First-principles data

CCSD(T)//ωB97X-D3(BJ) gives the gas-phase ion-pair formation e⁻ + AlMe(OH) → Al(OH)⁺ + CH3⁻ + e⁻ (remark: not checked against measurements) an Eth (thermochemical, 0 K) of 10.28 eV. CCSD(T)//ωB97X-D3(BJ) gives the gas-phase dissociative electron attachment e⁻ + InHMeCl → InMeCl + H⁻ (remark: not checked against measurements) an Eth (thermochemical, 0 K) of 2.18 eV. ωB97M-V//ωB97X-D3(BJ) predicts that F⁻ formation from gaseous RhF2(OH) by electron-induced ion-pair dissociation, leaving RhF(OH)⁺ (remark: not checked against measurements) has an Eth (thermochemical, 0 K) of 9.42 eV. CCSD(T)//ωB97X-D3(BJ) gives the gas-phase dissociative ionization e⁻ + SnH2(NH3) → SnH(NH3)⁺ + H + 2 e⁻ (remark: not checked against measurements) an Eth (thermochemical, 0 K) of 8.87 eV. r2SCAN-D4//ωB97X-D3(BJ) predicts that the gas-phase ion-pair formation e⁻ + Zn(NHMe)2 → Zn(NHMe)⁻ + NHMe⁺ (rearranged) + e⁻ (remark: not checked against measurements) has an Eth (thermochemical, 0 K) of 8.04 eV. r2SCAN-D4//ωB97X-D3(BJ) gives H-atom loss on electron ionization of gaseous SiHBrI (products: SiBrI⁺ + H + 2 e⁻) (remark: not checked against measurements) an Eth (thermochemical, 0 K) of 10.96 eV. r2SCAN-D4//ωB97X-D3(BJ) predicts that the gas-phase reaction e + CoH → H⁺ + Co + 2e (remark: not checked against measurements; the double hybrid and the other functionals disagree) has an Eth (thermochemical, 0 K) of 16.22 eV. r2SCAN-D4//ωB97X-D3(BJ) gives the gas-phase dissociative electron attachment e⁻ + WO2(NEtMe)2 → WO(NEtMe)2⁻ + O (remark: not checked against measurements) an Eth (thermochemical, 0 K) of 7.18 eV. ωB97M-V//ωB97X-D3(BJ) predicts that the gas-phase dissociative electron attachment e⁻ + TiCl3(OiPr) → TiCl3⁻ + OiPr (remark: not checked against measurements) has an Eth (thermochemical, 0 K) of 1.77 eV. ωB97M-V//ωB97X-D3(BJ) gives the gas-phase dissociative electron attachment e⁻ + C5Me5H → C5Me5⁻ + H (parent molecule: pentamethylcyclopentadiene) (remark: not checked against measurements) an Eth (thermochemical, 0 K) of 2.02 eV. B2GP-PLYP-D3(BJ)//ωB97X-D3(BJ) predicts that the gas-phase dissociative electron attachment e⁻ + GeF(dmamp) → Ge(dmamp)⁻ (rearranged) + F (dmamp: 1-dimethylamino-2-methyl-2-propoxo) (remark: not checked against measurements) has an Eth (thermochemical, 0 K) of 5.66 eV. B2GP-PLYP-D3(BJ)//ωB97X-D3(BJ) predicts that the gas-phase ion-pair formation e⁻ + VOF → VO⁺ + F⁻ + e⁻ (remark: not checked against measurements) has an Eth (thermochemical, 0 K) of 9.53 eV. r2SCAN-D4//ωB97X-D3(BJ) gives the gas-phase ion-pair formation e⁻ + Pt(MeCp) → Pt⁻ + MeCp⁺ + e⁻ (remark: not checked against measurements; a ground state's spin is unsure) an Eth (thermochemical, 0 K) of 8.67 eV. ωB97M-V//ωB97X-D3(BJ) predicts that the gas-phase dissociative electron attachment e⁻ + Si(vinyl)F → Si(vinyl) + F⁻ (remark: not checked against measurements) has an Eth (thermochemical, 0 K) of 3.00 eV. PBE0-D3(BJ)//ωB97X-D3(BJ) gives the gas-phase dissociative electron attachment e⁻ + Ge(OH)(OtBu) → Ge(OH) + OtBu⁻ (remark: not checked against measurements) an Eth (thermochemical, 0 K) of 2.21 eV. PBE0-D3(BJ)//ωB97X-D3(BJ) predicts that the electron-induced cleavage of a free AlF(NH2) molecule into neutral AlF, the NH2⁺ fragment ion and 2 outgoing electrons (remark: not checked against measurements) has an Eth (thermochemical, 0 K) of 13.49 eV. B2GP-PLYP-D3(BJ)//ωB97X-D3(BJ) gives the gas-phase dissociative ionization e⁻ + AuCl(PH3) → AuCl⁺ + PH3 + 2 e⁻ (remark: not checked against measurements) an Eth (thermochemical, 0 K) of 12.91 eV. CCSD(T)//ωB97X-D3(BJ) predicts that the gas-phase electron-impact dissociative ionization Ga(AsH3) + e⁻ → AsH3⁺ + Ga + 2e⁻ (remark: not checked against measurements) has an Eth (thermochemical, 0 K) of 9.79 eV. B2GP-PLYP-D3(BJ)//ωB97X-D3(BJ) gives the gas-phase DEA reaction Si(CF3)Cl + e⁻ → Si(CF3)⁻ + Cl (remark: not checked against measurements) an Eth (thermochemical, 0 K) of 2.60 eV. PBE0-D3(BJ)//ωB97X-D3(BJ) gives the gas-phase ion-pair formation e⁻ + HfBr(NMe2)2 → Hf(NMe2)2⁺ + Br⁻ + e⁻ (remark: not checked against measurements) an Eth (thermochemical, 0 K) of 7.01 eV. r2SCAN-D4//ωB97X-D3(BJ) gives the gas-phase dissociative electron attachment e⁻ + TaCl4(OMe) → TaCl3(OMe)⁻ + Cl (remark: not checked against measurements) an Eth (thermochemical, 0 K) of 2.61 eV. ωB97M-V//ωB97X-D3(BJ) gives dissociative electron attachment to gas-phase FeO2 yielding O⁻ and FeO (remark: not checked against measurements; unsure, as CCSD(T) disagrees; a ground state's spin is unsure) an Eth (thermochemical, 0 K) of 2.14 eV. CCSD(T)//ωB97X-D3(BJ) predicts that the gas-phase electron-impact dissociative ionization In(SiH3) + e⁻ → SiH3⁺ + In + 2e⁻ (remark: not checked against measurements) has an Eth (thermochemical, 0 K) of 10.12 eV. ωB97M-V//ωB97X-D3(BJ) predicts that the gas-phase dissociative ionization e⁻ + acac → CH3C(O)CHCO⁺ + CH3 + 2 e⁻ (parent molecule: the neutral radical of the acetylacetonato ligand) (remark: not checked against measurements) has an Eth (thermochemical, 0 K) of 10.70 eV.